Ru(C2H5)Cp(CO)2 adsorbed on Ru(0001) precovered with 3.8 NH per nm², 1.59 nm² cell by rev-vdW-DF2 → shortest bond from adsorbate Ru to surface Ru 2.78 Å, shortest bond from adsorbate C to surface Ru 2.01 Å, shortest bond from adsorbate O to surface Ru 2.22 Å, longest Ru-C bond length within the adsorbate 2.32 Å, longest C-C bond length within the adsorbate 1.52 Å, longest C-O bond length within the adsorbate 1.27 Å